Simulation summary

formula & symmetry & system & method & remark & result \\
\hline
Y$_3$AsTe$_2$ & P$\bar{3}$m1 & under biaxial strain of +1.5% in the (0001) plane, other dimensions fixed & hybrid DFT (HSE06) & without LO-TO splitting & highest phonon wavenumber at q = 0 (without LO–TO splitting) 202 1/cm \\
CuInSn & F$\bar{4}$3m & - & vdW-DF3-opt1 & - & density of states within about 0.2 eV of the Fermi energy 0.376 states/eV per atom; Fermi velocity averaged over the Fermi surface 11.69 10⁵ m/s \\
Ga$_2$Al$_2$P$_3$Sb & C2 & 1.5 GPa & DFT-PBEsol & - & min. optical phonon freq. at Γ (imag. as negative) 84.44 1/cm \\
LaRh2Si2P & I4/mmm & - & DFT (r2SCAN) & - & mean atomic volume 19.2 Å^3/atom \\
NbNi$_2$In & P4/mmm & - & PBEsol+DMFT & - & largest screened d-shell local moment in the paramagnetic phase 0.170 Bohr magnetons; largest instantaneous d-electron local moment 1.753 Bohr magnetons; mass enhancement m*/m 1.284 \\
Ca$_2$CuN$_2$ & I4/mmm & - & DFT-PBEsol & - & resistivity ρ at 300 K 25.9 μΩ cm \\
CaClI & P3m1 & - & DFT (LDA) & without LO-TO splitting & highest phonon wavenumber at q = 0 (without LO–TO splitting) 224 1/cm \\
MgBeGeSiAs$_4$ & I$\bar{4}$ & - & hybrid DFT (HSE06) & - & min. optical phonon freq. at Γ (imag. as negative) 95.06 1/cm \\
CsK$_3$Cl$_4$ & Cmmm & - & DFT (r2SCAN) & - & average electronic part of the relative permittivity 2.278; long-wavelength index of refraction (isotropic average) 1.509 \\
Sr$_3$GaO & Pm$\bar{3}$m & - & DFT-PBEsol & - & min. optical phonon freq. at Γ (imag. as negative) 72.47 1/cm \\
CuPSe & Pmn21 & - & DFT (r2SCAN) & without LO-TO splitting & highest phonon wavenumber at q = 0 (without LO–TO splitting) 393 1/cm \\
Ta$_2$Nb$_2$CN$_3$ & Pmm2 & - & DFT-PBEsol & - & bulk modulus K 335 GPa \\